DFT results

1. LiNb3O8 in Cm: PBEsol compression modulus 122 GPa